Computed values

Rh2Sb (Pnma)
functional: DFT-r2SCAN
energy cost of the most favourable interchange of two atoms of different species: 3.25 eV

α-copper indium diselenide
functional: DFT-r2SCAN
mass density: 5.68 g/cm3
signed distance to the hull of all other phases (positive above): -35 meV per atom
cohesive energy of the solid: 3.40 eV/atom
electronic density of states at the Fermi level N(EF): 0.00 per eV per atom
expt.: density = 5.77 g/cm³ (chalcopyrite), cohesive energy = 3.239 eV per atom (heat of atomization)

(101) Mg8HgBe7Te16 surface (I-4)
functional: DFT-r2SCAN
remark: may be polar
surface formation energy: 0.54 J m-2

spinel zinc gallate
functional: QSGW with the vertex
Eg (QSGW with vertex corrections): 5.96 eV
Eg^dir (QSGW + vertex): 6.17 eV